TeS4O14 (P21/c, #14) by r2SCAN+D4 -> lattice energy 201.7 kJ/mol